Computed values

| crystal | method | remark | Al-H distance in the transition state (breaking bond) [Å] | magnitude of the transition state's imaginary frequency (rigid slab) [cm-1] | net Bader charge on the adsorbate in the transition state [e] | zero-point correction to the forward barrier [eV] |
|---|---|---|---|---|---|---|
| AlH(CH$_3$)$_2$* → Al(CH$_3$)$_2$* + H* on Al/Cu-terminated θ-CuAl$_2$(101) | rev-vdW-DF2 | it probably has a faster way to split | 2.77 | 205 | -0.12 | -0.05 |
| AlH$_2$I(a) → AlHI(a) + H(a) on the Al-terminated (10$\bar{1}$1) face of Ni$_2$Al$_3$ | rev-vdW-DF2 | - | 2.91 | 374 | -1.43 | -0.04 |